Calculated properties

crystal; system; functional; remark; mixing enthalpy ΔH_mix with respect to Pt3S2Se4 and Pt3S2Te4 in the same 2D structure [meV atom⁻¹]
Pt3S2Te3Se; two-dimensional crystal; DFT (LDA); doubtful: it includes the strain energy of another functional's geometry; 7.354
Pt3S2Te2Se2; two-dimensional crystal; SCAN; doubtful: it includes the strain energy of another functional's geometry; 8.711